Calculated properties

formula  space group  case  theory  remark  result
Mn8Si2B3(001)  Pmmn, #59  -  r2SCAN  -  work function Φ 4.9 eV
Sr2VCl6  P21/c, #14  -  HSE06  -  calculated Eg 4.4 eV
Pd6B  C2/c, #15  B self-interstitial (B_{i})  r2SCAN  -  B binding energy (one added atom) 0.90 eV; ΔV_rel(B_i) 8.4 Å^3; net cell magnetic moment change ΔM for one added B atom 0.00 Bohr magnetons
La3Pd2Tl3  P-62m, #189  -  r2SCAN+rVV10  -  calculated density 9.75 g cm⁻³; E_hull (compound itself excluded from the hull) 32 meV/atom; energy of cohesion 4.27 eV atom⁻¹; total density of states (TDOS) at EF 0.71 per eV per atom
YRh2Ge2(103)  I4/mmm, #139  slab: large  RPBE  -  RPBE adsorption energy of O -1.037 eV
Ti3SiN2  P63/mmc, #194  -  r2SCAN  -  elongation of the equilibrium crystal shape 1.9; flatness of the Wulff construction 1; largest {hkl} Wulff area fraction 46 %; average surface energy γ_avg of the Wulff particle 1.946 J m-2; 5 nm particle formation energy -1.331 eV atom⁻¹; equilibrium morphology sphericity 0.88
α-Al4SiC4  -  -  r2SCAN  -  total magnetic moment per atom 0.0 μ_B/atom
Tl2Cd5Se8  I-4m2, #119  -  G0W0 with spin-orbit coupling  -  calculated Eg 1.1 eV
K2NiF4-type Rb2MgF4  I4/mmm, #139  -  r2SCAN+U, scaled to measurement  -  Mn²⁺ emission energy (r2SCAN+U) 2.10 eV
Fe3Sn7  Im-3m  (100) surface  r2SCAN  -  ΔE_ads of undissociated CO2 at the r²SCAN level -0.10 eV
Ca3PbS4(0001)  R-3m, #166  -  r2SCAN+rVV10  -  E_vac − E_VBM (semilocal DFT) 4.23 eV; E_vac − E_CBM (semilocal DFT) 1.78 eV
BaZnS2  Pnma, #62  -  r2SCAN+rVV10  -  calculated direct band gap 2.18 eV
Mg3HgCd8Te12  P1, #1  -  r2SCAN with spin-orbit coupling  -  Rashba character of the spin texture around the conduction band minimum in r²SCAN 28 %; r²SCAN single-axis weight of the spin polarisation at the bottom of the conduction band 92 %; r2SCAN overall share of conduction-band-edge spins along a single axis 92 %; r2SCAN VBM valley splitting 0.000 meV
ZrMoMn(211)  Imma, #74  -  r2SCAN  -  specific surface energy 2.3 J m-2
Ba6Ga2O  P21/c  (001) surface  r2SCAN  -  work function Φ 2.2 eV
AuIn3O6  P-1, #2  -  the study of doping limits (r2SCAN, against HSE06's band edges)  -  n-type doping limit below the CBM -0.05 eV; p-type doping limit above the VBM 0.68 eV
Zn26SnO27  F-43m  temperature: 300, carriers: electrons, doping: 19  r2SCAN  -  AMSET electron mobility along the second-best axis at 300 K 11 cm²/(V s); ratio of POP to total scattering rate for electrons in the pristine crystal at T = 300 K 79 %; inverse electron lifetime due to polar phonons in the impurity-free crystal at 300 K 70.5 per ps; AMSET-calculated mobility at 300 K for an electron concentration of 10¹⁹ cm⁻³ 10 cm²/(V s); electrical conductivity at an electron concentration of 10¹⁹ cm⁻³ and 300 K (AMSET) 16 S/cm; n-type PF_max at 300 K (AMSET, best axis) 29.6 μW/(cm K²)
Cu2Mg11O13  Immm, #71  -  r2SCAN  the magnetic order is undecided  largest atomic magnetic moment 0.65 Bohr magnetons; μ_0M_s 0.10 T; magnitude of the spin polarization at the Fermi level 100 %; magnetic energy difference ΔE = E_other − EFM (lowest-energy other order) 1 meV per magnetic atom
Sc2SiS  Cmcm, #63  -  HSE06  -  total magnetic moment per atom 0.0 μ_B/atom
Ge2As2Se5  P-3m1, #164  -  vdW-DF-cx  -  total magnetic moment per atom 0.0 μ_B/atom
Hf3ZrO8(11-2)  P-1, #2  -  band alignment (HSE06, as a correction to r2SCAN)  -  ΔEc vs cubic SiC (HSE06) 2.01 eV; HSE06 valence band offset (hole barrier) from cubic SiC 1.33 eV; HSE06 barrier height min(Φe, Φh) from SiC (cubic) for the most stable surface orientation 1.33 eV
BiSc3S6  P21/m  -  HSE06  -  total magnetic moment per atom 0.0 μ_B/atom
Sc6FeTe2  P-62m  -  r2SCAN  -  elongation of the equilibrium crystal shape 1.46; flatness of the Wulff construction 1; largest {hkl} Wulff area fraction 62 %; average surface energy γ_avg of the Wulff particle 0.927 J m-2; 5 nm particle formation energy -0.485 eV atom⁻¹; equilibrium morphology sphericity 0.91
Cu2Ag3Al  P-62m, #189  -  r2SCAN  -  calculated density 8.85 g cm⁻³; E_hull (compound itself excluded from the hull) 143 meV/atom; energy of cohesion 3.30 eV atom⁻¹; total density of states (TDOS) at EF 0.26 per eV per atom
Hf4NbN5  I4/m, #87  neutral N vacancy (V_{N}), N-rich  r2SCAN  -  formation energy 2.8 eV
Ti3Ni4Si4(001)  Immm, #71  -  learned potential, on a structure that it relaxed and DFT didn't  -  adsorption energy of CO predicted by a machine-learned interatomic potential on its own optimized structure, with no DFT optimization -2.11 eV
Fe13Ir3  Pm-3m, #221  -  r2SCAN  -  bulk modulus B0 211 GPa
Sc2In4O9  P-3c1, #165  -  r2SCAN+U  -  calculated direct band gap 3.18 eV
MgGeAs2  I-42d, #122  -  HSEsol  -  calculated direct band gap 1.58 eV; calculated SOC-corrected band gap 1.51 eV; calculated density 4.24 g cm⁻³; E_hull (compound itself excluded from the hull) 12 meV/atom
Tl5Pb(110)  Cmmm, #65  -  r2SCAN  -  specific surface energy 0.4 J m-2
Ca2Si5N8  Cc  -  r2SCAN+rVV10  -  bulk modulus B0 177 GPa
Mg3Pd3Zn2(001)  Immm, #71  -  r2SCAN  -  specific surface energy 1.2 J m-2